Task: estimate the hybrid DFT (HSE06) result for hohmannite (Fe2O(SO4)2·8H2O) in P-1.
Answer: largest absolute integrated magnetization in any Fe atomic sphere 4.01 μB

Q: What does r2SCAN+rVV10 give for ZrU3Rb3S8 in #166?
A: The average volume of rubidium atoms by Bader partitioning is 27.7 Å³, the average volume of uranium atoms by Bader partitioning is 21.0 Å³, the average volume of zirconium atoms by Bader partitioning is 13.4 Å³ and the average volume of sulfur atoms by Bader partitioning is 31.8 Å³.

Q: What does DFT (r2SCAN) give for Sn5Rh3La2 in #72?
A: The electric field gradient Vzz at La is 2.13 ×10²¹ V/m², the asymmetry parameter of the electric field gradient at La is 0.71, the La quadrupolar coupling constant CQ (absolute value) is 10.6 MHz and the highest-frequency La NQR line is 2.16 MHz.

Task: estimate the r2SCAN+rVV10 result for Na2Ag2CaBr6 in C2/m.
Answer: average volume of sodium atoms by Bader partitioning 9.3 Å³, average volume of silver atoms by Bader partitioning 20.2 Å³, average volume of calcium atoms by Bader partitioning 13.6 Å³ and average volume of bromine atoms by Bader partitioning 36.8 Å³

Task: estimate the r2SCAN+rVV10 result for Ag2ZnI3Br in Pmn21.
Answer: mean atoms-in-molecules (AIM) charge on Ag 0.37 e, mean atoms-in-molecules (AIM) charge on Zn 0.86 e, mean atoms-in-molecules (AIM) charge on I -0.36 e and mean atoms-in-molecules (AIM) charge on Br -0.52 e

Task: estimate the r2SCAN+rVV10 result for CdCaBaSb2 in #36.
Answer: cell volume per atom 32.8 A^3/atom

Task: estimate the DFT (r2SCAN) result for Au5Si in P1.
Answer: real permittivity ε′ at 633 nm -9.3 and imaginary permittivity ε″ at 633 nm 25

Task: estimate the DFT (r2SCAN) result for Hf4ScS8 in #166 (remark: metallic, and in good metals electrons carry most of the heat).
Answer: bulk modulus divided by modulus of rigidity 1.44, P-wave velocity VP 4.62 km/s, shear wave velocity 2.78 km/s, Debye-averaged speed of sound 3.07 km/s, Debye temp. 332 K and minimum phonon thermal conductivity 0.75 W/(m K)